Calculated properties

Task: estimate the r²SCAN result for ScLiO₂ (I4₁/amd).
Answer: highest polar LO phonon frequency 767 cm-1

Task: estimate the r²SCAN result for B2 AuCs.
Answer: highest polar LO phonon frequency 74 cm-1

Task: estimate the r²SCAN and HSE06 result for AgB₂S₄O₁₆ (P1̄).
Answer: highest polar LO phonon frequency 1413 cm-1

Task: estimate the r²SCAN+U and HSE06 result for Sr2CoWO6 (C2/m).
Answer: highest polar LO phonon frequency 764 cm-1

Task: estimate the r²SCAN result for Be4TeO7 (F-43m).
Answer: highest polar LO phonon frequency 1022 cm-1

Q: What does r²SCAN give for SnPtSe (P2₁3)?
A: The highest polar LO phonon frequency is 207 cm-1.

Task: estimate the r²SCAN+U+rVV10 and HSE06 result for InVSbF6 (P3).
Answer: highest polar LO phonon frequency 512 cm-1

Task: estimate the r²SCAN result for CsNH₂SO₃ (P2₁/c).
Answer: highest polar LO phonon frequency 3443 cm-1

Task: estimate the r²SCAN result for GeO₂ (C2).
Answer: highest polar LO phonon frequency 983 cm-1

Q: What does r²SCAN give for InLiS₂ (Pna2₁)?
A: The highest polar LO phonon frequency is 410 cm-1.

Task: estimate the r²SCAN result for Ba2SrTeO6 (R-3).
Answer: highest polar LO phonon frequency 712 cm-1

Q: What does r²SCAN give for orthorhombic Ti₂La₂O₇ (Cmc2₁)?
A: The highest polar LO phonon frequency is 833 cm-1.

Task: estimate the r²SCAN+U and HSE06 result for double perovskite CoSr₂TeO₆.
Answer: highest polar LO phonon frequency 740 cm-1

Task: estimate the r²SCAN result for CuInSiS4 (I-4).
Answer: highest polar LO phonon frequency 543 cm-1

Task: estimate the r²SCAN and PBEsol result for CuGd₂KS₄ (Cmcm).
Answer: highest polar LO phonon frequency 328 cm-1

Task: estimate the r²SCAN and r²SCAN+rVV10 result for Ba₂GeP₂ (P2₁/c).
Answer: highest polar LO phonon frequency 392 cm-1